DFT results

Within DFT-PBE, Cu2NiCo (Cmmm) is found to have an energy of formation of 0.1 eV/atom. In4Al2N3Sb3 (Cm) was studied in DFT (LDA), where its energy of formation equals -0.2 eV/atom. Within DFT-PBE, V7Ta3Si6 (P-62m) (remark: doubtful: it includes the strain energy of another functional's geometry) is found to have an energy of formation of -0.6 eV/atom. Within DFT-r2SCAN, HfSnSi2O8 (Pmmm) (remark: doubtful: it includes the strain energy of another functional's geometry) is found to have an energy of formation of -2.6 eV/atom. Al3Ni9C (P4/mmm) was studied in MACE-MPA-0 (machine-learned potential), where its energy of formation equals -0.4 eV/atom. Within DFT-r2SCAN, Al3YO6 (R3) is found to have an energy of formation of -3.4 eV/atom. Within DFT-PBE, TiSnI8 (P2) (remark: doubtful: it includes the strain energy of another functional's geometry) is found to have an energy of formation of -0.7 eV/atom. AlScGaN3 (I4mm) was studied in PET-OMat-S (machine-learned potential), where its energy of formation equals -1.0 eV/atom.